Computed values

Task: estimate the r²SCAN result for an In atom (neighbours O at 2.10, 2.12, 2.14 and 2.23 Å; H at 1.81 Å; nearest metal Ga at 3.16 Å; 1.81 Å from the defect) at interstitial H (charge -1; as H on metal; nearest metals In at 1.8 Å, In at 2.1 Å, Zn at 2.9 Å, In at 3.4 Å and In at 3.5 Å) in reduced-density amorphous InGaZnO4 (ρ = 5.53 g cm⁻³) (remark: such values missed their lab check, which had only other elements; a learned potential made the glass; usually not the lowest form at this charge).
Answer: QCC C_Q for In-115 -108 MHz and quadrupolar asymmetry 0.50